Compound & Case & Method & Remark & Result \\
\hline
amorphous SiCN:H dielectric whose H atomic fraction is 39% (represented by Si$_{36}$N$_{22}$C$_{28}$H$_{54}$) & reaction Si-CH3 + HCl → Si-Cl + CH4 of one molecule with one Si-CH3 bond, at one 1.87 Å bond picked as typical, with the attacked Si bonded to 4 C, and the leaving C to 3 H and 1 Si at angles of 111°, 111° and 112° to the bond, with the molecule beside it, before it reacts & r²SCAN+rVV10 & the glass is a bond-switching model & r(Si_attacked–C_leaving) 1.87 angstrom; distance between the attacked Si and the Cl of the molecule 5.62 angstrom; distance between the attacking molecule's chlorine and the transferring hydrogen 1.37 angstrom; leaving C–transferred H separation 5.55 angstrom \\
amorphous SiCN:H dielectric whose H atomic fraction is 21% (represented by Si$_{46}$N$_{32}$C$_{26}$H$_{28}$) & reaction Si-C + HF → Si-F + H-C of one molecule with one Si-C bond, at one 1.91 Å bond picked for a low product, with the attacked Si bonded to 2 N and 2 C, and the leaving C to 1 H and 3 Si at angles of 84°, 114° and 122° to the bond, with the molecule beside it, before it reacts & r²SCAN+rVV10 & the glass is a bond-switching model & r(Si_attacked–C_leaving) 1.91 angstrom; distance between the attacked Si and the F of the molecule 4.31 angstrom; distance between the attacking molecule's fluorine and the transferring hydrogen 1.02 angstrom; leaving C–transferred H separation 3.05 angstrom \\
organosilicate glass (SiCOH) with CH3/Si = 1 (Si$_{22}$C$_{22}$O$_{33}$H$_{66}$ model) & reaction Si-CH3 + NH3 → Si-NH2 + CH4 of one molecule with one Si-CH3 bond, one reaction site chosen for a low transition state (1.84 Å bond, attacked Si with 3 O and 1 C nearest neighbors, leaving C with 3 H and 1 Si at 110°, 111° and 113° to the bond), evaluated in the pre-reaction complex & r²SCAN+rVV10 & the glass is a bond-switching model & r(Si_attacked–C_leaving) 1.84 angstrom; distance between the attacked Si and the N of the molecule 4.11 angstrom; distance between the attacking molecule's nitrogen and the transferring hydrogen 1.02 angstrom; leaving C–transferred H separation 3.03 angstrom \\
hydrogenated amorphous silicon carbide (a-SiC:H, 42 at.% H, Si$_{40}$C$_{44}$H$_{60}$ cell) & reaction Si-C + H2O → Si-OH + H-C of one molecule with one Si-C bond, at one 1.9 Å bond picked as typical, with the attacked Si bonded to 4 C, and the leaving C to 2 H and 2 Si at angles of 106°, 108° and 109° to the bond, with the molecule beside it, before it reacts & r²SCAN+rVV10 & the glass is a bond-switching model & r(Si_attacked–C_leaving) 1.89 angstrom; distance between the attacked Si and the O of the molecule 5.68 angstrom; distance between the attacking molecule's oxygen and the transferring hydrogen 0.97 angstrom; leaving C–transferred H separation 5.06 angstrom \\
amorphous silicon oxycarbide with 9% C and no H (modelled as Si42C10O64) & reaction Si-C + NH3 → Si-NH2 + H-C of one molecule with one Si-C bond, at one 1.89 Å bond picked as typical, with the attacked Si bonded to 3 O and 1 C, and the leaving C to 4 Si at angles of 107°, 114° and 117° to the bond, in the product & r²SCAN+rVV10 & the glass is a bond-switching model & r(Si_attacked–C_leaving) 3.12 angstrom; distance between the attacked Si and the N of the molecule 1.70 angstrom; distance between the attacking molecule's nitrogen and the transferring hydrogen 2.20 angstrom; leaving C–transferred H separation 1.07 angstrom \\
organosilicate glass (SiCOH) with CH2 as a quarter of its bridges (modelled as Si32C16O48H32) & reaction Si-C + NH3 → Si-NH2 + H-C of one molecule with one Si-C bond, at one 1.84 Å bond picked for a low product, with the attacked Si bonded to 3 O and 1 C, and the leaving C to 2 H and 2 Si at angles of 106°, 111° and 117° to the bond, with the molecule beside it, before it reacts & r²SCAN+rVV10 & the glass is a bond-switching model & r(Si_attacked–C_leaving) 1.84 angstrom; distance between the attacked Si and the N of the molecule 4.70 angstrom; distance between the attacking molecule's nitrogen and the transferring hydrogen 1.02 angstrom; leaving C–transferred H separation 4.15 angstrom \\
Si$_{30}$C$_{10}$O$_{55}$H$_{30}$ model of organosilicate glass (SiCOH) with a methyl-to-silicon ratio of 1:3 & reaction Si-CH3 + H2O → Si-OH + CH4 of one molecule with one Si-CH3 bond, at one 1.83 Å bond picked as typical, with the attacked Si bonded to O at 1.61, O at 1.62, O at 1.64 and C at 1.83 Å, and the leaving C to 3 H and 1 Si at angles of 110°, 111° and 112° to the bond, with the molecule beside it, before it reacts & r²SCAN+rVV10 & the glass is a bond-switching model & r(Si_attacked–C_leaving) 1.83 angstrom; distance between the attacked Si and the O of the molecule 3.59 angstrom; distance between the attacking molecule's oxygen and the transferring hydrogen 0.97 angstrom; leaving C–transferred H separation 3.04 angstrom \\
OSG (SiCOH) with two methyl groups per three Si atoms (modeled as Si$_{27}$C$_{18}$O$_{45}$H$_{54}$) & reaction Si-CH3 + HF → Si-F + CH4 of one molecule with one Si-CH3 bond, at one 1.84 Å bond picked for a low product, with the attacked Si bonded to 3 O and 1 C, and the leaving C to 3 H and 1 Si at angles of 107°, 112° and 113° to the bond, with the molecule beside it, before it reacts & r²SCAN+rVV10 & the glass is a bond-switching model & r(Si_attacked–C_leaving) 1.83 angstrom; distance between the attacked Si and the F of the molecule 3.44 angstrom; distance between the attacking molecule's fluorine and the transferring hydrogen 0.96 angstrom; leaving C–transferred H separation 2.98 angstrom \\